DFT results

amorphous mixed oxide of indium, gallium and zinc in the atomic proportions 1:3:6, Zn atom (bonded to 4 O; 3.50 Å from the defect) at an O vacancy holding one H (charge -1; as H on metal; the missing O was bonded to 1 Ga and 3 Zn; nearest metals Zn at 1.5 Å, Ga at 1.7 Å, Zn at 2.0 Å, Zn at 2.3 Å and Ga at 3.4 Å) / DFT (r2SCAN) (remark: not checked against measurements; a learned potential made the glass; metals trap two of the electrons, and in HSE06 such forms are almost never as stable as charge +1; without the cell's charged background, about 0.2 eV higher per unit of positive charge; with the core hole its sign may differ) / Zn 1s binding energy shift without final-state effects, relative to the Zn average in the defect-free film 0.17 eV / initial-state Zn 1s core-level shift (CLS) from the same atom's binding energy in the pristine structure -0.08 eV
amorphous mixed oxide of indium, gallium and zinc in the atomic proportions 2:1:3, Zn atom (bonded to 4 O; 3.53 Å from the defect) (the lower in shift of 2 such) at an O vacancy (charge 0; the missing O was bonded to 3 In; nearest metals In at 1.9 Å, In at 2.0 Å, In at 2.6 Å, Ga at 2.7 Å and Ga at 3.2 Å) / DFT (r2SCAN) (remark: not checked against measurements; a learned potential made the glass; with the core hole its sign may differ) / Zn 1s binding energy shift without final-state effects, relative to the Zn average in the defect-free film -0.27 eV / initial-state Zn 1s core-level shift (CLS) from the same atom's binding energy in the pristine structure 0.00 eV
amorphous ternary oxide containing gallium and zinc in a mole ratio of 2 to 1, Zn atom (bonded to 4 O; 3.13 Å from the defect) at an O vacancy holding two H (charge +2; as one H on metal and a hydroxyl; the missing O was bonded to 2 Ga and 1 Zn; nearest metals Ga at 1.8 Å, Ga at 1.9 Å, Zn at 3.2 Å, Ga at 3.4 Å and Ga at 3.5 Å) / DFT (r2SCAN) (remark: not checked against measurements; a learned potential made the glass; without the cell's charged background, about 0.2 eV higher per unit of positive charge; with the core hole its sign may differ) / Zn 1s binding energy shift without final-state effects, relative to the Zn average in the defect-free film 0.04 eV / initial-state Zn 1s core-level shift (CLS) from the same atom's binding energy in the pristine structure 0.20 eV
amorphous ternary oxide containing indium and zinc in a mole ratio of 5 to 1, Zn atom (bonded to 5 O; 2.87 Å from the defect) at an O vacancy with one H 4.1 Å away (charge +1; as H on metal; the missing O was bonded to 4 In; the metals nearest to the vacant site are In at 2.2 Å, In at 2.3 Å, In at 2.5 Å, In at 2.7 Å and Zn at 2.9 Å) / DFT (r2SCAN) (remark: not checked against measurements; a learned potential made the glass; without the cell's charged background, about 0.2 eV higher per unit of positive charge; with the core hole its sign may differ) / Zn 1s binding energy shift without final-state effects, relative to the Zn average in the defect-free film 0.24 eV / initial-state Zn 1s core-level shift (CLS) from the same atom's binding energy in the pristine structure 0.04 eV
amorphous ternary oxide containing indium and zinc in a mole ratio of 1 to 2, Zn atom (neighbours O at 1.95, 1.98 and 1.99 Å; H at 1.67 Å; nearest metal Zn at 3.00 Å; 1.67 Å from the defect) at an O vacancy holding one H (charge +1; as H on metal; the missing O was bonded to 1 In and 3 Zn; nearest metals Zn at 1.9 Å, Zn at 2.0 Å, In at 2.3 Å, Zn at 2.6 Å and Zn at 3.4 Å) / DFT (r2SCAN) (remark: not checked against measurements; a learned potential made the glass; without the cell's charged background, about 0.2 eV higher per unit of positive charge; with the core hole its sign may differ) / Zn 1s binding energy shift without final-state effects, relative to the Zn average in the defect-free film 0.58 eV / initial-state Zn 1s core-level shift (CLS) from the same atom's binding energy in the pristine structure 0.72 eV
amorphous ternary oxide containing gallium and zinc in a mole ratio of 1 to 2, Zn atom (bonded to 3 O and 1 H; to 4 O without the defect; 1.95 Å from the defect) at an O vacancy holding two H (charge +2; as one H on metal and a hydroxyl; the missing O was bonded to 1 Ga and 3 Zn; nearest metals Ga at 1.7 Å, Zn at 2.1 Å, Zn at 2.3 Å, Zn at 2.9 Å and Ga at 3.4 Å) / DFT (r2SCAN) (remark: not checked against measurements; a learned potential made the glass; without the cell's charged background, about 0.2 eV higher per unit of positive charge; with the core hole its sign may differ) / Zn 1s binding energy shift without final-state effects, relative to the Zn average in the defect-free film 0.80 eV / initial-state Zn 1s core-level shift (CLS) from the same atom's binding energy in the pristine structure 0.89 eV
amorphous ternary oxide containing indium and zinc in a mole ratio of 1 to 1, Zn atom (with a share of the trapped electrons; neighbours O at 1.98, 2.02 and 2.10 Å; nearest metal In at 2.72 Å; 4.08 Å from the defect) at interstitial H (charge -1; as a hydroxyl; nearest metals Zn at 2.5 Å, Zn at 2.6 Å, Zn at 2.7 Å, In at 2.9 Å and Zn at 3.2 Å) / DFT (r2SCAN) (remark: not checked against measurements; a learned potential made the glass; it may ionize in a larger cell; metals trap two of the electrons, and in HSE06 such forms are almost never as stable as charge +1; without the cell's charged background, about 0.2 eV higher per unit of positive charge; with the core hole its sign may differ) / Zn 1s binding energy shift without final-state effects, relative to the Zn average in the defect-free film 0.68 eV / initial-state Zn 1s core-level shift (CLS) from the same atom's binding energy in the pristine structure 0.43 eV
amorphous ternary oxide containing indium and zinc in a mole ratio of 1 to 5, Zn atom (bonded to 5 O; to 4 O without the defect; 2.57 Å from the defect) at interstitial H (charge +1; as a hydroxyl; nearest metals Zn at 2.2 Å, Zn at 2.4 Å, Zn at 2.6 Å, Zn at 2.7 Å and In at 2.8 Å) / DFT (r2SCAN) (remark: not checked against measurements; a learned potential made the glass; without the cell's charged background, about 0.2 eV higher per unit of positive charge; with the core hole its sign may differ) / Zn 1s binding energy shift without final-state effects, relative to the Zn average in the defect-free film -0.02 eV / initial-state Zn 1s core-level shift (CLS) from the same atom's binding energy in the pristine structure 0.05 eV
amorphous ternary oxide containing gallium and zinc in a mole ratio of 1 to 1, Zn atom (bonded to 4 O; 3.89 Å from the defect) at interstitial H (charge +1; as a hydroxyl; nearest metals Ga at 2.4 Å, Zn at 2.7 Å, Ga at 2.8 Å, Zn at 2.8 Å and Ga at 3.4 Å) / DFT (r2SCAN) (remark: not checked against measurements; a learned potential made the glass; without the cell's charged background, about 0.2 eV higher per unit of positive charge; with the core hole its sign may differ) / Zn 1s binding energy shift without final-state effects, relative to the Zn average in the defect-free film 0.52 eV / initial-state Zn 1s core-level shift (CLS) from the same atom's binding energy in the pristine structure 0.22 eV
amorphous In-Ga-Zn oxide (In:Ga:Zn = 1:1:2), Zn atom (bonded to 4 O; 3.29 Å from the defect) at interstitial H (charge -1; as a hydroxyl; nearest metals Zn at 2.5 Å, Zn at 2.5 Å, Zn at 2.7 Å, Ga at 2.8 Å and In at 3.1 Å) / DFT (r2SCAN) (remark: not checked against measurements; a learned potential made the glass; it may ionize in a larger cell; metals trap two of the electrons, and in HSE06 such forms are almost never as stable as charge +1; includes a lasting rearrangement of the glass; without the cell's charged background, about 0.2 eV higher per unit of positive charge; with the core hole its sign may differ) / Zn 1s binding energy shift without final-state effects, relative to the Zn average in the defect-free film 0.12 eV / initial-state Zn 1s core-level shift (CLS) from the same atom's binding energy in the pristine structure -0.40 eV
amorphous ternary oxide containing gallium and zinc in a mole ratio of 1 to 5, Zn atom (bonded to 4 O; 3.24 Å from the defect) at interstitial H (charge +1; as a hydroxyl; nearest metals Zn at 2.4 Å, Zn at 2.6 Å, Zn at 3.1 Å, Ga at 3.1 Å and Zn at 3.1 Å) / DFT (r2SCAN) (remark: not checked against measurements; a learned potential made the glass; without the cell's charged background, about 0.2 eV higher per unit of positive charge; with the core hole its sign may differ) / Zn 1s binding energy shift without final-state effects, relative to the Zn average in the defect-free film -0.28 eV / initial-state Zn 1s core-level shift (CLS) from the same atom's binding energy in the pristine structure 0.12 eV
amorphous mixed oxide of indium, gallium and zinc in the atomic proportions 5:1:6, Zn atom (bonded to 3 O and 1 H; to 4 O without the defect; 1.72 Å from the defect) at an O vacancy with one H 3.2 Å away (charge -1; as H on metal; the missing O was bonded to 1 In, 1 Ga and 1 Zn; the metals nearest to the vacant site are In at 1.7 Å, In at 2.0 Å, In at 2.3 Å, Zn at 2.3 Å and Zn at 3.7 Å) / DFT (r2SCAN) (remark: not checked against measurements; a learned potential made the glass; the structure isn't a minimum in HSE06; metals trap two of the electrons, and in HSE06 such forms are almost never as stable as charge +1; without the cell's charged background, about 0.2 eV higher per unit of positive charge; with the core hole its sign may differ) / Zn 1s binding energy shift without final-state effects, relative to the Zn average in the defect-free film 0.50 eV / initial-state Zn 1s core-level shift (CLS) from the same atom's binding energy in the pristine structure 0.54 eV
amorphous mixed oxide of indium, gallium and zinc in the atomic proportions 4:2:3, Zn atom (with a share of the trapped electrons; neighbours O at 1.86, 2.00 and 2.21 Å; nearest metal In at 2.60 Å; 1.64 Å from the defect) at an O vacancy with one H 3.7 Å away (charge -1; as H on metal; the missing O was bonded to 1 In, 1 Ga and 2 Zn; the metals nearest to the vacant site are Zn at 1.6 Å, In at 2.0 Å, In at 2.2 Å, Zn at 2.3 Å and Ga at 3.0 Å) / DFT (r2SCAN) (remark: not checked against measurements; a learned potential made the glass; it may ionize in a larger cell; metals trap two of the electrons, and in HSE06 such forms are almost never as stable as charge +1; without the cell's charged background, about 0.2 eV higher per unit of positive charge; with the core hole its sign may differ) / Zn 1s binding energy shift without final-state effects, relative to the Zn average in the defect-free film 0.99 eV / initial-state Zn 1s core-level shift (CLS) from the same atom's binding energy in the pristine structure 0.91 eV
amorphous In-Zn oxide (In:Zn = 1:3), Zn atom (bonded to 4 O; 2.79 Å from the defect) at interstitial H (charge +1; as a hydroxyl; nearest metals Zn at 2.3 Å, Zn at 2.4 Å, Zn at 2.5 Å, Zn at 2.8 Å and In at 3.3 Å) / DFT (r2SCAN) (remark: not checked against measurements; a learned potential made the glass; includes a lasting rearrangement of the glass; without the cell's charged background, about 0.2 eV higher per unit of positive charge; with the core hole its sign may differ) / Zn 1s binding energy shift without final-state effects, relative to the Zn average in the defect-free film 0.27 eV / initial-state Zn 1s core-level shift (CLS) from the same atom's binding energy in the pristine structure -0.32 eV
amorphous ternary oxide containing indium and zinc in a mole ratio of 2 to 1, Zn atom (bonded to 4 O; 3.85 Å from the defect) at an O vacancy (charge 0; the missing O was bonded to 4 In; nearest metals In at 1.7 Å, In at 2.4 Å, In at 2.5 Å, In at 2.8 Å and Zn at 3.7 Å) / DFT (r2SCAN) (remark: not checked against measurements; a learned potential made the glass; includes a lasting rearrangement of the glass; with the core hole its sign may differ) / Zn 1s binding energy shift without final-state effects, relative to the Zn average in the defect-free film -0.41 eV / initial-state Zn 1s core-level shift (CLS) from the same atom's binding energy in the pristine structure 0.06 eV
a-InGaZnO4 (low density, 5.53 g/cc), Zn atom (bonded to 5 O; 3.84 Å from the defect) at two interstitial H from a split H2 (charge 0; as one H on metal and a hydroxyl; the metals nearest to either H are Zn at 1.6 Å, Ga at 2.4 Å, Zn at 2.5 Å, Ga at 2.6 Å and Zn at 2.7 Å) / DFT (r2SCAN) (remark: not checked against measurements; a learned potential made the glass; with the core hole its sign may differ) / Zn 1s binding energy shift without final-state effects, relative to the Zn average in the defect-free film -0.45 eV / initial-state Zn 1s core-level shift (CLS) from the same atom's binding energy in the pristine structure 0.01 eV
amorphous ternary oxide containing gallium and zinc in a mole ratio of 5 to 1, Zn atom (bonded to 4 O; 3.32 Å from the defect) at an O vacancy holding two H (charge +2; as one H on metal and a hydroxyl; the missing O was bonded to 3 Ga; nearest metals Ga at 1.8 Å, Ga at 2.0 Å, Ga at 2.2 Å, Ga at 3.1 Å and Zn at 3.6 Å) / DFT (r2SCAN) (remark: not checked against measurements; a learned potential made the glass; without the cell's charged background, about 0.2 eV higher per unit of positive charge; with the core hole its sign may differ) / Zn 1s binding energy shift without final-state effects, relative to the Zn average in the defect-free film -0.13 eV / initial-state Zn 1s core-level shift (CLS) from the same atom's binding energy in the pristine structure 0.00 eV
amorphous mixed oxide of indium, gallium and zinc in the atomic proportions 3:2:1, Zn atom (bonded to 4 O; 3.06 Å from the defect) at an O vacancy (charge 0; the missing O was bonded to 1 In, 2 Ga and 1 Zn; nearest metals In at 1.6 Å, Ga at 1.6 Å, Ga at 2.7 Å, Zn at 3.1 Å and Ga at 3.2 Å) / DFT (r2SCAN) (remark: not checked against measurements; a learned potential made the glass; the structure isn't a minimum in HSE06; with the core hole its sign may differ) / Zn 1s binding energy shift without final-state effects, relative to the Zn average in the defect-free film 0.13 eV / initial-state Zn 1s core-level shift (CLS) from the same atom's binding energy in the pristine structure 0.18 eV
amorphous mixed oxide of indium, gallium and zinc in the atomic proportions 5:1:3, Zn atom (bonded to 4 O; 3.54 Å from the defect) at an O vacancy with one H 3.8 Å away (charge -1; as H on metal; the missing O was bonded to 1 Ga and 2 Zn; the metals nearest to the vacant site are In at 1.6 Å, In at 1.8 Å, Zn at 1.9 Å, Zn at 3.5 Å and In at 3.6 Å) / DFT (r2SCAN) (remark: not checked against measurements; a learned potential made the glass; it may ionize in a larger cell; metals trap two of the electrons, and in HSE06 such forms are almost never as stable as charge +1; without the cell's charged background, about 0.2 eV higher per unit of positive charge; with the core hole its sign may differ) / Zn 1s binding energy shift without final-state effects, relative to the Zn average in the defect-free film 0.14 eV / initial-state Zn 1s core-level shift (CLS) from the same atom's binding energy in the pristine structure 0.03 eV
amorphous In-Ga-Zn oxide (In:Ga:Zn = 1:4:1), Zn atom (bonded to 4 O; 2.98 Å from the defect) at an O vacancy (charge +2; the missing O was bonded to 3 Ga; nearest metals Ga at 2.3 Å, Ga at 2.3 Å, Ga at 2.9 Å, Zn at 3.0 Å and Ga at 3.0 Å) / DFT (r2SCAN) (remark: not checked against measurements; a learned potential made the glass; includes a lasting rearrangement of the glass; without the cell's charged background, about 0.2 eV higher per unit of positive charge; with the core hole its sign may differ) / Zn 1s binding energy shift without final-state effects, relative to the Zn average in the defect-free film -0.18 eV / initial-state Zn 1s core-level shift (CLS) from the same atom's binding energy in the pristine structure 0.05 eV
amorphous mixed oxide of indium, gallium and zinc in the atomic proportions 3:1:1, Zn atom (neighbours O at 1.92, 1.98, 2.01 and 2.02 Å; nearest metal Zn at 2.85 Å), defect-free quenched configuration #5 / DFT (r2SCAN) (remark: not checked against measurements; a learned potential made the glass) / Zn 1s binding energy shift without final-state effects, relative to the Zn average in the defect-free film 0.10 eV